* Ga₂₄Sb₁₈Se₅₈ glass: r2SCAN+rVV10 (remark: a learned potential made the glass; this method failed its lab check; its conductivities tend to be low) AF thermal conductivity at room temperature 0.185 W/mK, thermal diffusivity α at room temperature 0.133 mm²/s